Simulation summary

With r2SCAN+rVV10, we obtain for CdP2(100) (Pna21)/KBiS2(10-14) (R-3m) an interface separation energy of 0.47 J m⁻², a minimum atom–atom distance between film and substrate of 2.60 Å and an interfacial dipole of 1.07 eV.
With r2SCAN+rVV10, we obtain for a bilayer with Mo0.25W0.75Se2 on top of WTeS an interface binding energy of 17.60 meV/Å^2, an interlayer distance d of 3.447 Å and an interfacial dipole of -0.046 eV.
Calculations on the AlGaSb (6.25% Al)–InAlAs (93.75% In) heterointerface on a (001) GaAs0.1875Sb0.8125 substrate with HSE06 + spin-orbit coupling yield a conduction-band offset (In0.9375Al0.0625As minus Al0.0625Ga0.9375Sb) of -0.914 eV, a valence-band offset (Al0.0625Ga0.9375Sb minus In0.9375Al0.0625As) of 0.658 eV, a calculated Eg(Al0.0625Ga0.9375Sb) of 0.697 eV and a calculated Eg(In0.9375Al0.0625As) of 0.441 eV.
Calculations on Fm-3m Pt(111) on F-43m InP(111)B with r2SCAN+rVV10 yield a minimum atom–atom distance between film and substrate of 2.30 Å and an interfacial dipole of 0.76 eV.
With r2SCAN+rVV10, we obtain for GeO2(10-11) (P3121)/SiO2(01-11) (P3221) a minimum atom–atom distance between film and substrate of 1.62 Å.
With r2SCAN with HSE06's opening, we obtain for amorphous SiO2/largely crystalline HfO2 with an oxide layer of 50% Sr and 50% Ta (remark: a learned potential made the glass) a calculated band gap of the slab of 4.850 eV.
Calculations on R-3m Ba3P2O8(0001) on F-43m InSb(111)A with r2SCAN+rVV10 yield an interface separation energy of 0.44 J m⁻², a minimum atom–atom distance between film and substrate of 2.25 Å and an interfacial dipole of -1.94 eV.
Calculations on the LaH2–AlGaN2(10-10) interface with r2SCAN with HSE06 band edges (remark: this method failed its lab check) yield an n-type barrier height of 2.11 eV and a p-type barrier height of 2.07 eV.